DFT results

- hafnium zirconium oxide HfZrO₄ [Pc, no. 7], Pt substituting for Hf, spin-1/2 center of approximate C1 symmetry in the -3 charge state, polar o-phase, Hf and Zr ordered on alternate (001) planes: HSE06 (remark: this charge is never the stable one) net spin magnetization summed over all Hf sites 0.01 electrons, net spin magnetization summed over all O sites 0.30 electrons, net spin magnetization summed over all Pt sites 0.67 electrons, net spin magnetization summed over all Zr sites 0.03 electrons
- baddeleyite-type HfO₂, complex of Sr substituting for Hf and N substituting for O, charge state +2, total spin 1/2, O site with CN = 3 (avg. O–Hf 2.08 Å), point group ≈ C1: PBEsol on HSE06 geometries net spin magnetization summed over all Hf sites 0.03 electrons, net spin magnetization summed over all N sites 0.61 electrons, net spin magnetization summed over all O sites 0.35 electrons, net spin magnetization summed over all Sr sites 0.00 electrons